First-principles data

According to r2SCAN+rVV10, C11H16N2O3 [P-1] has an average electron effective mass of 12.00 m0.
According to r2SCAN+U+rVV10, Rb2VI5 [Cm] has an average electron effective mass of 41.00 m0.
According to DFT (r2SCAN), CsRuAs₂O₈ [P3̄, #147] has an average electron effective mass of 5.10 m0.
At the r2SCAN+U level, Mn₂AsPO₇ [Cm, #8] shows an average electron effective mass of 0.49 m0.
At the r2SCAN+rVV10 level, CsCl₃ [Pnma, #62] shows an average electron effective mass of 27.00 m0.
At the DFT (r2SCAN) level, ZrOSe [P2₁3, #198] shows an average electron effective mass of 1.10 m0.
At the DFT (r2SCAN) level, BiSrO₂F [P2₁/m, #11] shows an average electron effective mass of 0.81 m0.
At the DFT (r2SCAN) level, CuLiO₂ [C2/m, #12] shows an average electron effective mass of 0.93 m0.
At the r2SCAN+rVV10 level, C8H6Br4 [P-1] shows an average electron effective mass of 3.30 m0.
At the DFT (r2SCAN) level, ScP5 [P21/m] shows an average electron effective mass of 0.47 m0.
According to r2SCAN+U, Ni₂AgF₆ [P1̄, #2] has an average electron effective mass of 3.90 m0.
According to r2SCAN+rVV10, YRbGeS₄ [P2₁/m, #11] has an average electron effective mass of 0.88 m0.
According to r2SCAN+U, UO₅As [C2/c, #15] has an average electron effective mass of 3.30 m0.
At the r2SCAN+U level, CoBa₂O₄ [Cmcm, #63] shows an average electron effective mass of 8.40 m0.
At the r2SCAN+rVV10 level, Cd₂KCs₂Cl₇ [I4/mmm, #139] shows an average electron effective mass of 0.48 m0.
At the r2SCAN+rVV10 level, Ba3GeO [Pnma] shows an average electron effective mass of 0.48 m0.
According to r2SCAN+rVV10, LiAgBr2 [P-4m2] has an average electron effective mass of 0.34 m0.
At the DFT (r2SCAN) level, MnS [Amm2] shows an average electron effective mass of 0.95 m0.
At the r2SCAN+U level, CrMgLiF₆ [P3̄1c, #163] shows an average electron effective mass of 18.00 m0.
At the DFT (r2SCAN) level, Cs₂Zn(SO₄)₂·6H₂O Tutton's salt shows an average electron effective mass of 0.51 m0.
According to r2SCAN+U, VOF [Pmn2₁, #31] has an average electron effective mass of 4.30 m0.
According to DFT (r2SCAN), NpTm₂N₄ [Pbam, #55] has an average electron effective mass of 1.30 m0.
According to r2SCAN+rVV10, In₂Na₂Se₃S [C2, #5] has an average electron effective mass of 0.26 m0.
According to DFT (r2SCAN), CuNaC₂ [P4/mmm, #123] has an average electron effective mass of 0.35 m0.